compound  space group  case  method  result
3C-AlN  -  cobalt at the aluminum position, 1 in every 27 substituted  r2SCAN meta-GGA  lattice constant a 4.374 Å; average nearest-neighbor distance at the 4-coordinate dopant site 1.941 Å; atomic volume change ΔΩ/Ω0 0.264 %
WB  C2/c, no. 15  cadmium at the tungsten position, 1 in every 14 substituted  GGA-PBEsol  D(E) averaged from about 0.4 eV below to about 0.4 eV above EF 0.370 states/eV per atom